DFT (LDA) predicts that MoNi5 (P-62m) has a formation energy of -0.10 eV per atom. r2SCAN+D3(BJ) predicts that Ba2LuSbO6 (Fm-3m) has a lowest zone-center optical phonon frequency (negative if imaginary) of 69.39 cm^-1, a mean electronic dielectric constant ε$_∞$ of 4.026, a long-wavelength index of refraction (isotropic average) of 2.006 and a birefringence (n$_e$ − n$_o$) of 0.000. DD-r2SCANH predicts that Ba2SeS2 (Cmc21) has a calculated energy band gap of 3.09 eV. hybrid DFT (HSE06) gives trigonal ordered Ga$_{1.5}$Al$_{1.5}$PBi$_2$ (P3m1) a calculated energy band gap of 0.00 eV. N12 gives orthorhombic ordered Zn$_{0.25}$Cd$_{0.25}$Hg$_{0.5}$Se$_{0.25}$Te$_{0.75}$ (Pmm2) an average volume per atom of 31.7 A^3/atom. hybrid DFT (HSE06) predicts that Be2ZnSe3 (Cc) has a formation energy of -0.90 eV per atom. PET-MAD-S 1.6+D3(BJ) (machine-learned potential) predicts that triclinic Zr$_2$SnS$_5$Te (P1) has a formation energy of -1.31 eV per atom. MACE-MPA-0 (machine-learned potential) gives BaSrMgB2O6 (Cm) a lowest zone-center optical phonon frequency (negative if imaginary) of 69.04 cm^-1. hybrid DFT (HSE06) gives MnGa2Se4 (I-4) (-2.4% biaxial strain in the (001) plane) a net magnetization of 0.71 μB/atom. DFT (PBEsol) predicts that cubic calcium silver antimonide CaAgSb (F-43m) (remark: without LO-TO splitting) has a top zone-centre optical mode of 185 cm^-1. DFT (PBEsol) gives trigonal Pb$_2$SnSSe$_2$ (P-3m1) (remark: without LO-TO splitting) a top zone-centre optical mode of 203 cm^-1. DFT (PBEsol) gives rhombohedral ordered K$_{0.5}$Na$_{0.5}$BaBr$_3$ (R3) ((0001)-plane biaxial strain: +1.5%) an E$_{strained}$ − E$_{unstrained}$ of 1.147 meV/atom and a mean biaxial stress (tension positive) of 0.324 GPa.